The Ca–H complex (Ca$_{\mathrm{Al}}$–H$_{\mathrm{i}}$) in α-aluminum(III) oxide [R$\bar{3}$c] (charge -1, spin 1/2, about C1 symmetry, nucleus: Ca with 6 O at 2.07 to 2.29 Å, part of the defect, 2.71 Å from the atom with the most spin) was studied in r2SCAN on HSE06 geometries (remark: this charge is never the stable one; the isotropic part lacks core polarization), where its isotropic ⁴³Ca hyperfine coupling a equals 1.50 MHz and its anisotropic ⁴³Ca hyperfine constant b (A∥ = a + 2b) equals -0.09 MHz.